{"compound": "LaSc2S3", "space_group": "Immm", "method": "AM05", "electronic density of states near the Fermi level (within about 0.4 eV) [states/eV per atom]": 0.555}
{"compound": "RuNiSi (ruthenium nickel silicide)", "space_group": "Pm", "system": "neutral antisite Si on the Ru sublattice (site 1 of 4), 24-atom supercell", "method": "PBEsol", "average outward displacement of the defect's nearest neighbors [Å]": -0.014, "largest atomic shift in the host crystal [Å]": 0.347}
{"compound": "(110) sodium carbide surface", "space_group": "I41/acd", "system": "4.8 Å thick", "method": "HSE06@PBE", "calculated direct gap Eg,dir [eV]": 4.799}
{"compound": "WMo2Si6 (tungsten molybdenum silicide)", "space_group": "C222", "system": "(001) surface plane, 13.2 Å thick", "method": "RPBE", "work function φ [eV]": 4.22}
{"compound": "TiMo7N8", "space_group": "P3m1", "system": "F substituting for N (site 2 of 4), 1 in 16", "method": "PBE", "substitution energy [eV]": -0.15}
{"compound": "PdCu3As2 (palladium copper arsenide)", "space_group": "P-4m2", "method": "MACE-MPA-0 (machine-learned potential)", "enthalpy of formation [eV/atom]": -0.07}
{"compound": "WMoSe2Te2", "space_group": "P3m1", "system": "As atom occupying a Se lattice site (next to 3 W), doped with 25% arsenic", "method": "HSE06", "calculated HOMO-LUMO gap [eV]": 0.000}
{"compound": "TaW2Si6", "space_group": "C2/m", "system": "neutral Si vacancy (next to 5 Si and 5 W), 27-atom cell", "method": "rev-vdW-DF2", "electronic density of states near the Fermi level (within about 0.4 eV) [states/eV per atom]": 0.328}
{"compound": "(001) B20 cobalt monosilicide surface", "system": "6.6 Å thick", "method": "PBEsol", "remark": "doubtful: it includes the strain energy of another functional's geometry", "specific surface energy [J/m2]": 2.40}
{"compound": "MgCd2ZnTeS3", "space_group": "P1", "method": "LDA", "remark": "doubtful: it includes the strain energy of another functional's geometry", "enthalpy of mixing ΔH_mix from the I-4 end members MgCd2ZnTe4 and MgCd2ZnS4 [meV atom⁻¹]": 28.42}
{"compound": "(110) intermetallic MoTi surface", "space_group": "Pm-3m", "system": "8.8 Å thick", "method": "WC", "work function φ [eV]": 4.21}
{"compound": "B33 ZrNi", "space_group": "Cmcm", "system": "(001) surface, 6.0 Å film", "method": "r2SCAN", "electronic density of states near the Fermi level (within about 0.2 eV) [states/eV per atom]": 0.970}